DFT results

HSE06+D3 predicts that Cu3Al2GaSe6 (C2, monoclinic) has a mean Ga-site bond distance (CN = 8) of 2.624 Å.